## RhPdP [Pnma]
r2SCAN meta-GGA results
plasma frequency: 2.53 eV
rms Fermi velocity: 4.28 ×10⁵ m/s
resistivity times mean free path: 34.9 ×10⁻¹⁶ Ω m²
lowest plasma frequency: 2.39 eV
highest plasma frequency: 2.63 eV
resistivity times mean free path along best axis: 30.8 ×10⁻¹⁶ Ω m²

## ScRhPdBi [F-43m]
r2SCAN meta-GGA results
plasma frequency: 4.79 eV
rms Fermi velocity: 5.29 ×10⁵ m/s
resistivity times mean free path: 11.9 ×10⁻¹⁶ Ω m²

## Sc3VO [P4/mmm]
r2SCAN meta-GGA results
plasma frequency: 1.38 eV
rms Fermi velocity: 1.68 ×10⁵ m/s
resistivity times mean free path: 49.0 ×10⁻¹⁶ Ω m²
lowest plasma frequency: 1.36 eV
highest plasma frequency: 1.39 eV
resistivity times mean free path along best axis: 46.3 ×10⁻¹⁶ Ω m²

## FeCo10B3 [Fm-3m]
r2SCAN meta-GGA results
plasma frequency: 2.25 eV
rms Fermi velocity: 1.42 ×10⁵ m/s
resistivity times mean free path: 19.5 ×10⁻¹⁶ Ω m²
spin polarisation of current: 59 %